* Zr4PtZn, (100) film, about 11 Å thick ({001} on the underlying tetragonal axes), with Ti for the outermost Zr: PBEsol mean distance to the nearest neighbour 2.697 Å, height between the outermost atoms 8.594 Å, distance from a replaced site to the nearest atom of the rest of the film 2.508 Å
* Al4CuRh (#97), (100)-oriented surface, 12.0 Å thick: PBEsol mean distance to the nearest neighbour 2.493 Å, distance between the film's outermost nuclei 10.47 Å, shortest distance between two atoms 2.451 Å